Calculations on electrons in K2SrCr2O8 (R-3m) with r²SCAN with spin–orbit coupling yield a S (900 K, doping 1e+18 cm⁻³) of -836 μV/K, a S (900 K, doping 1e+19 cm⁻³) of -638 μV/K, a S (900 K, doping 1e+20 cm⁻³) of -439 μV/K and a S (900 K, doping 1e+21 cm⁻³) of -241 μV/K.

Calculations on monoclinic AsP<sub>5</sub> (Cm) (T = 600 K) with r²SCAN+rVV10 yield a median group velocity of heat-carrying phonons along the direction of lowest thermal conductivity of 1.5 km s⁻¹ and a median lifetime of the phonons responsible for heat conduction along the hardest heat-flow direction of 22 ps.